ωB97X-D3(BJ) predicts that gaseous AsEt2⁻ (singlet, anion of: diethylarsenic) has a distance from central As to ligand C of 2.001 Å and a carbon–arsenic–carbon angle of 97 deg.
ωB97X-D3(BJ) gives gaseous AsMe (name: methylarsenic) an arsenic–carbon distance of 1.959 Å.
PBE0-D3(BJ) predicts that gaseous AsMe2Cl has a d(As-C), centre to ligand of 1.954 Å, a d(As-Cl), centre to ligand of 2.203 Å, an intrinsic atomic orbital charge on the central As of 0.67 e and a net atomic charge of the central arsenic atom by Bader partitioning of 1.06 e.
PBE0-D3(BJ) gives gaseous AsPhCl2 a d(As-C), centre to ligand of 1.937 Å, a d(As-Cl), centre to ligand of 2.185 Å, an intrinsic atomic orbital charge on the central As of 0.73 e and a net atomic charge of the central arsenic atom by Bader partitioning of 1.23 e.